Computed values

DFT-PBEsol run on Cd₃SeTe₂ (space group P6₃mc), Sb_Te center (site 2 of 2), 1 in every 12 substituted finished: calculated gap between filled and empty levels = 0.000 eV
DFT (LDA) run on Cu₂HgSnS₄ (space group I4̄2m), Te_Sn center, 1 in every 5 substituted finished: calculated gap between filled and empty levels = 0.158 eV
DFT (LDA) run on Ga6NP3As2 (space group Pm), neutral As vacancy (site 1 of 2), 24-atom cell finished: calculated gap between filled and empty levels = 0.000 eV
r2SCAN+D3(BJ) run on ordered In₀.₅Ga₀.₅As₀.₅Sb₀.₅ (space group P4̄m2), Cuᵢ× center, supercell of 32 atoms finished: calculated gap between filled and empty levels = 0.000 eV
DFT-HSE06 run on Ba3SnO (space group Imma), P substituting for O, 12.5% P finished: calculated gap between filled and empty levels = 0.000 eV
DFT-PBEsol run on SnS₂ (space group I4₁/amd), As_Sn center, 1 in every 8 substituted finished: calculated gap between filled and empty levels = 0.000 eV
HSEsol run on ordered Ga₀.₅Al₀.₅As₀.₂₅Sb₀.₇₅ (space group Cm), Al_Ga× center (site 4 of 4), supercell of 48 atoms finished: calculated gap between filled and empty levels = 0.189 eV
mBEEF run on ordered GeSb₂S₀.₅Te₃.₅ (space group Cm) finished: calculated gap between filled and empty levels = 0.062 eV
r2SCAN+rVV10 run on AlCo₁₅Si₁₆ (space group R3) finished: calculated gap between filled and empty levels = 0.000 eV
DFT-r2SCAN run on ordered HgSe₀.₅Te₀.₅ (space group P3m1), I_Te center (site 1 of 3), 1 in every 9 substituted finished: calculated gap between filled and empty levels = 0.000 eV
optB88-vdW run on ordered Hf₀.₅Ti₀.₅SSe (space group C2/m) finished: calculated gap between filled and empty levels = 0.000 eV
DFT-HSE06 run on La₄Ti₃O₁₂ (space group R3̄), Ba_La center (6-fold site), 1 in every 12 substituted (remark: doubtful: a missing or small moment may come from starting with too little spin, or none) finished: calculated gap between filled and empty levels = 0.000 eV
BLYP run on SrCa₂Pt (space group Pnma), Oᵢ× center, supercell of 32 atoms finished: calculated gap between filled and empty levels = 0.000 eV
DFT-HSE06 run on UPt2Si2 (space group Fmmm), Nb substituting for U, 1 in 6 (remark: doubtful: the moment doesn't fit the electron count, so bands are partly filled on this k-mesh) finished: calculated gap between filled and empty levels = 0.000 eV, net spin moment of the cell = 1.222 μB, largest spin moment on one atom = 2.284 μB
DFT-PBEsol run on ordered Cd₀.₆Hg₀.₄S₀.₆Se₀.₄ (space group C2), In_Hg center, 1 in every 6 substituted finished: calculated gap between filled and empty levels = 0.000 eV
DFT-PBEsol run on Ga8As5Sb3 (space group P-4), Sn substituting for As (site 2 of 4), 1 in 10 finished: calculated gap between filled and empty levels = 0.000 eV